Calculated properties

* trigonal Nb₂C (No. 164), dilute Lu dopant: r2SCAN meta-GGA heat of solution of Lu on Nb's site 0.65 eV, heat of solution of Lu on Nb's site at saturation 0.76 eV, change of volume by one atom of Lu on Nb's site 5.1 Å³